Computed values

At the DFT-r2SCAN level, a Hg atom occupying a Na lattice site (HgNa) in SnNa2F6 (P-31m) (1 out of 6) (remark: doubtful) shows a substitution energy of 5.17 eV.
At the WC level, a Mn atom occupying a Fe lattice site (MnFe) in Fe2MgO4 (P2/m) (1 out of 8) (remark: doubtful: it includes the strain energy of another functional's geometry) shows a substitution energy of -0.34 eV.